Computed values

r2SCAN gives intermetallic Pd4Pt4Al (I4/mmm) an average QTAIM atomic volume of Pd of 14.9 Å3, an average QTAIM atomic volume of Pt of 17.0 Å3 and an average QTAIM atomic volume of Al of 5.7 Å3. r2SCAN gives intermetallic Ca6Mg5Sn (Cmmm) an average Bader charge of Ca of 1.23 e, an average Bader charge of Mg of -1.01 e and an average Bader charge of Sn of -2.30 e.